Computed values

Within vdW-DF2, SiCl4 on clean Ru(0001) (associative (non-dissociative) adsorption at 0.99 nm⁻²) (remark: the same calculation in r2SCAN+rVV10 missed its lab check; at best metastable, as a reacted form is lower in r2SCAN+rVV10) is found to have an adsorption energy (negative if bound) of -0.40 eV.